DFT results

Crystal	Symmetry	System	Method	Result
Ni5InAl2	Cmmm	(130) surface, no spin	r2SCAN meta-GGA	work function 4.49 eV
Y3TaO7	C2221	-	the study of doping limits (r2SCAN, against HSE06's band edges)	n-type doping limit below the conduction-band bottom 0.99 eV; p-type doping limit above the valence-band top 1.39 eV